At the AM05 level, ordered Hg0.2Zn0.8Se0.4Te0.6(11-20) surface (R3m, rhombohedral) (8.5 Å film) shows a conduction band minimum below the vacuum level of 3.5 eV.